Simulation summary

Task: estimate the DFT-HSE06 result for AgBiOI2 (space group P4/nmm).
Answer: calculated smallest direct gap 1.31 eV

Task: estimate the DFT-r2SCAN result for Heusler GdAu2Cd.
Answer: volume per atom 21.2 Å3/atom

Q: What does DFT-PBE give for tetragonal intermetallic NiPt5Cu4 (space group P42)?
A: The volumetric mass density is 15.39 g/cm3, the energy relative to competing phases is 58 meV per atom, the cohesive energy is 4.74 eV/atom and the DOS at the Fermi level is 1.02 per eV per atom.

Task: estimate the r2SCAN+rVV10 result for tetragonal lithium lanthanum oxide (LiLaO2) (space group P4/mmm).
Answer: volume per atom 12.8 Å3/atom

Task: estimate the r2SCAN+rVV10 result for orthorhombic K3TaO2F4 (space group Imm2).
Answer: volume per atom 17.5 Å3/atom

Q: What does DFT-PBE give for orthorhombic intermetallic Zr2V2MoSn (space group Cmcm)?
A: The net magnetization is 0.00 μ_B/atom.

Q: What does r2SCAN+U give for monoclinic cesium cobalt oxide (Cs2CoO3) (space group Cm)?
A: The net magnetization is 0.00 μ_B/atom.

Task: estimate the DFT-r2SCAN result for tetragonal intermetallic Gd2Ta9Os9 (space group I4/m).
Answer: volumetric mass density 17.99 g/cm3, cohesive energy 7.91 eV/atom and DOS at the Fermi level 0.62 per eV per atom

Q: What does DFT-r2SCAN give for Y5Mo2O12 (space group C2/m)?
A: The formation energy from the elements is -3.35 eV/atom.

Task: estimate the DFT-HSE06 result for hexagonal MoKrCl3 (space group P63/mmc).
Answer: net magnetization 0.00 μ_B/atom

Task: estimate the DFT-PBE result for tetragonal intermetallic Gd5TiCo2 (space group I4/mcm).
Answer: formation energy from the elements 0.04 eV/atom

Q: What does DFT-HSE06 give for orthorhombic rubidium aluminum arsenide (Rb3AlAs2) (space group Ibam)?
A: The calculated bandgap is 1.03 eV.